formula	symmetry	functional	result
Cs2Cu2Po4Ti	C222, #21	r2SCAN+rVV10	electron occupation of the 6p subshell per polonium atom 4.7; occupied Po 6p band center relative to the valence band maximum -2.32 eV
AlCa2Ni4Sn3	P-4m2, #115	r2SCAN	electron occupation of the 5p subshell per tin atom 3.3; Sn 5p-band center vs. E_F (occupied states) -2.94 eV
AsCeN2Pa	I4mm, #107	r2SCAN	electron occupation of the 5f subshell per protactinium atom 1.6; occupied Pa 5f band center relative to the valence band maximum -2.19 eV; electron occupation of the 4s subshell per arsenic atom 1.6; occupied As 4s band center relative to the valence band maximum -9.80 eV; electron occupation of the 4p subshell per arsenic atom 3.7; occupied As 4p band center relative to the valence band maximum -1.56 eV
FeLa4Sb2Se10	Pbcm, #57	r2SCAN+rVV10	electron occupation of the 5d subshell per lanthanum atom 1.8; electron occupation of the 4f subshell per lanthanum atom 0.2; occupied La 4f band center relative to the valence band maximum -2.21 eV; electron occupation of the 3d subshell per iron atom 6.4; occupied Fe 3d band center relative to the valence band maximum -3.45 eV; electron occupation of the 5s subshell per antimony atom 1.8
Ag4Ba2InZn3	P-4m2, #115	r2SCAN	electron occupation of the 5s subshell per indium atom 1.6; In 5s-band center vs. E_F (occupied states) -5.33 eV; electron occupation of the 5p subshell per indium atom 2.9; In 5p-band center vs. E_F (occupied states) -2.15 eV
PaPu2Te6Tl3	C2/m, #12	r2SCAN+rVV10	electron occupation of the 6d subshell per plutonium atom 1.9; electron occupation of the 5f subshell per plutonium atom 5.5; Pu 5f-band center vs. E_F (occupied states) -0.91 eV; electron occupation of the 5s subshell per tellurium atom 1.6; Te 5s-band center vs. E_F (occupied states) -11.44 eV; electron occupation of the 5p subshell per tellurium atom 4.3
CrRh3Zn2	Cmmm	r2SCAN	electron occupation of the 3d subshell per chromium atom 4.8; Cr 3d-band center vs. E_F (occupied states) -2.22 eV; electron occupation of the 4d subshell per rhodium atom 8.5; Rh 4d-band center vs. E_F (occupied states) -2.51 eV; electron occupation of the 3d subshell per zinc atom 10; Zn 3d-band center vs. E_F (occupied states) -6.92 eV
Br4CClSc4	C2/m, #12	r2SCAN+rVV10	electron occupation of the 3p subshell per chlorine atom 5.6; Cl 3p-band center vs. E_F (occupied states) -5.79 eV
La3Sb2Se	P-3m1, #164	r2SCAN+rVV10	electron occupation of the 5p subshell per antimony atom 3.7; Sb 5p-band center vs. E_F (occupied states) -2.24 eV; electron occupation of the 4p subshell per selenium atom 4.5; Se 4p-band center vs. E_F (occupied states) -4.26 eV
FeGa2NiRh4	P4/mmm, #123	r2SCAN	electron occupation of the 3d subshell per iron atom 6.4; Fe 3d-band center vs. E_F (occupied states) -4.19 eV; electron occupation of the 3d subshell per nickel atom 8.7; Ni 3d-band center vs. E_F (occupied states) -2.28 eV; electron occupation of the 4d subshell per rhodium atom 8.4; Rh 4d-band center vs. E_F (occupied states) -3.07 eV
BaIn4Rh	Pmma, #51	r2SCAN	electron occupation of the 5p subshell per indium atom 2.1; In 5p-band center vs. E_F (occupied states) -2.78 eV
SrRhC2	Amm2	r2SCAN	electron occupation of the 4d subshell per rhodium atom 8.2; Rh 4d-band center vs. E_F (occupied states) -2.70 eV; electron occupation of the 2p subshell per carbon atom 3.3; C 2p-band center vs. E_F (occupied states) -4.78 eV
La2Ag15In2	R-3m	r2SCAN	electron occupation of the 5s subshell per indium atom 1.4; In 5s-band center vs. E_F (occupied states) -5.45 eV; electron occupation of the 5p subshell per indium atom 2.5; In 5p-band center vs. E_F (occupied states) -2.99 eV
Ir3RhSn4Sr2	P-4m2, #115	r2SCAN	electron occupation of the 5p subshell per tin atom 2.8; Sn 5p-band center vs. E_F (occupied states) -3.42 eV
Ag3Au6Ge	P2_1/m, #11	r2SCAN	electron occupation of the 4p subshell per germanium atom 2.8; Ge 4p-band center vs. E_F (occupied states) -4.01 eV
BiGePd	C2/m, #12	r2SCAN	electron occupation of the 4d subshell per palladium atom 9.2; Pd 4d-band center vs. E_F (occupied states) -3.68 eV; electron occupation of the 4s subshell per germanium atom 1.5; Ge 4s-band center vs. E_F (occupied states) -8.49 eV; electron occupation of the 4p subshell per germanium atom 2.6; Ge 4p-band center vs. E_F (occupied states) -3.46 eV
Ge3Sb3Sc10	P-62m, #189	r2SCAN	electron occupation of the 5s subshell per antimony atom 1.5; Sb 5s-band center vs. E_F (occupied states) -10.37 eV; electron occupation of the 5p subshell per antimony atom 3.9; Sb 5p-band center vs. E_F (occupied states) -3.61 eV
Gd2CI2	P-3m1	r2SCAN+rVV10	electron occupation of the 5d subshell per gadolinium atom 1.9; electron occupation of the 4f subshell per gadolinium atom 7.1; occupied Gd 4f band center relative to the valence band maximum -4.28 eV; electron occupation of the 2p subshell per carbon atom 3.4; occupied C 2p band center relative to the valence band maximum -0.70 eV; electron occupation of the 5p subshell per iodine atom 5.2
C15H12BrClN2O3	Cc, #9	r2SCAN+rVV10	electron occupation of the 2p subshell per nitrogen atom 3.3; occupied N 2p band center relative to the valence band maximum -5.47 eV; electron occupation of the 4p subshell per bromine atom 5.0; occupied Br 4p band center relative to the valence band maximum -2.63 eV; electron occupation of the 3p subshell per chlorine atom 5.1; occupied Cl 3p band center relative to the valence band maximum -3.26 eV
Pd14SnV	P4/mmm, #123	r2SCAN	electron occupation of the 5p subshell per tin atom 2.5; Sn 5p-band center vs. E_F (occupied states) -4.38 eV
Mn5Nb4V	P4/mmm, #123	r2SCAN	electron occupation of the 4d subshell per niobium atom 4.3; Nb 4d-band center vs. E_F (occupied states) -2.72 eV; electron occupation of the 3d subshell per vanadium atom 3.9; V 3d-band center vs. E_F (occupied states) -1.90 eV; electron occupation of the 3d subshell per manganese atom 5.9; Mn 3d-band center vs. E_F (occupied states) -2.16 eV
AuSc3Zn2	P4/mmm, #123	r2SCAN	electron occupation of the 3d subshell per scandium atom 2.1; Sc 3d-band center vs. E_F (occupied states) -1.82 eV; electron occupation of the 5d subshell per gold atom 9.6; Au 5d-band center vs. E_F (occupied states) -5.25 eV; electron occupation of the 3d subshell per zinc atom 9.9; Zn 3d-band center vs. E_F (occupied states) -7.27 eV
ZnIn2Ga3	Cm	r2SCAN	electron occupation of the 3d subshell per zinc atom 9.9; Zn 3d-band center vs. E_F (occupied states) -7.81 eV; electron occupation of the 5s subshell per indium atom 1.3; In 5s-band center vs. E_F (occupied states) -4.47 eV; electron occupation of the 5p subshell per indium atom 1.7; In 5p-band center vs. E_F (occupied states) -4.03 eV
Mg3Rh3Si8	F-43m	r2SCAN	electron occupation of the 4d subshell per rhodium atom 8.5; Rh 4d-band center vs. E_F (occupied states) -3.40 eV; electron occupation of the 3p subshell per silicon atom 2.9; Si 3p-band center vs. E_F (occupied states) -3.85 eV
Ba2In2Bi2P	C2/m	r2SCAN+rVV10	electron occupation of the 5p subshell per barium atom 6.0; Ba 5p-band center vs. E_F (occupied states) -13.91 eV; electron occupation of the 5s subshell per indium atom 1.3; In 5s-band center vs. E_F (occupied states) -5.26 eV; electron occupation of the 5p subshell per indium atom 2.0; electron occupation of the 6s subshell per bismuth atom 1.8
K2B12F12·4H2O	P-1, #2	r2SCAN	electron occupation of the 3p subshell per potassium atom 6.0; occupied K 3p band center relative to the valence band maximum -11.46 eV; electron occupation of the 1s subshell per hydrogen atom 0.3; occupied H 1s band center relative to the valence band maximum -7.02 eV; electron occupation of the 2p subshell per boron atom 1.8; occupied B 2p band center relative to the valence band maximum -4.77 eV
BaNi2Ge	R-3m	r2SCAN	electron occupation of the 4p subshell per germanium atom 3.6; Ge 4p-band center vs. E_F (occupied states) -3.30 eV
CrGe2Ti8	Immm, #71	r2SCAN	electron occupation of the 4p subshell per germanium atom 3.4; Ge 4p-band center vs. E_F (occupied states) -3.34 eV
CrMgS4Y	Imma, #74	r2SCAN	electron occupation of the 4d subshell per yttrium atom 1.8; electron occupation of the 3d subshell per chromium atom 4.6; occupied Cr 3d band center relative to the valence band maximum -1.81 eV; electron occupation of the 3p subshell per sulfur atom 4.9; occupied S 3p band center relative to the valence band maximum -2.10 eV
Ca4Al3Si	Pmm2	r2SCAN	electron occupation of the 3p subshell per aluminum atom 2.9; Al 3p-band center vs. E_F (occupied states) -1.64 eV; electron occupation of the 3p subshell per silicon atom 3.8; Si 3p-band center vs. E_F (occupied states) -2.06 eV
samarium pyrosilicate	P2_1/c, #14	r2SCAN	electron occupation of the 5d subshell per samarium atom 1.1; occupied Sm 5d band center relative to the valence band maximum -2.91 eV; electron occupation of the 3p subshell per silicon atom 0.9; occupied Si 3p band center relative to the valence band maximum -4.13 eV; electron occupation of the 2p subshell per oxygen atom 5.0; occupied O 2p band center relative to the valence band maximum -2.45 eV
Y4TeS2	R-3m	r2SCAN+rVV10	electron occupation of the 4d subshell per yttrium atom 2.1; Y 4d-band center vs. E_F (occupied states) -2.82 eV; electron occupation of the 5s subshell per tellurium atom 1.6; Te 5s-band center vs. E_F (occupied states) -12.63 eV; electron occupation of the 5p subshell per tellurium atom 4.6; Te 5p-band center vs. E_F (occupied states) -4.23 eV